DFT results

[rev-vdW-DF2] tetragonal YSc2Ni3 (space group P4/mmm): volume = 16.6 Å³/atom
[GGA-PBEsol] trigonal Nb2TiSiC4 (space group P3m1): elastic constant C33 = 332.5 GPa, elastic constant C44 = 43.64 GPa, Poisson's ratio (Hill average) = 0.346, longitudinal speed of sound in a polycrystal = 7.500 km/s, transverse speed of sound in a polycrystal = 3.641 km/s, elastic Debye temperature = 521.4 K